Calculated properties

According to GGA-PBE, the Au2Ca2Pb(100) surface (P4/mbm, no. 127) (d_slab = 11.7 Å) (remark: doubtful) has a density of states within about 0.2 eV of the Fermi level of 0.489 states/eV per atom. According to DFT-LDA, epsilon-Ag3Sn (Pmmn, no. 59) has a density of states within about 0.2 eV of the Fermi level of 0.260 states/eV per atom. At the GGA-PBEsol level, AuIn2Sb3 (Imm2, no. 44) shows a density of states within about 0.2 eV of the Fermi level of 0.440 states/eV per atom. According to GGA-PBEsol, L12 NbZn3 has a density of states within about 0.2 eV of the Fermi level of 0.356 states/eV per atom and a mean Fermi velocity of 5.374 10⁵ m/s. At the r²SCAN+rVV10 level, the CuAu-type BiNa(101) surface (d_slab = 16.9 Å) (remark: doubtful) shows a density of states within about 0.2 eV of the Fermi level of 0.379 states/eV per atom. According to AM05, the LiMgPdSn-type AlCoFeV(110) surface (d_slab = 8.0 Å) has a density of states within about 0.2 eV of the Fermi level of 0.817 states/eV per atom, a spin polarisation near the Fermi level of -0.53 % and a largest spin moment on one atom of 0.341 μB. According to GGA-PBE, the cubic CNb(001) surface (d_slab = 11.1 Å) has a density of states within about 0.2 eV of the Fermi level of 0.362 states/eV per atom. At the r²SCAN+SOC level, the D019 Mg3Sn(0001) surface (d_slab = 12.9 Å) (remark: doubtful) shows a density of states within about 0.2 eV of the Fermi level of 0.378 states/eV per atom.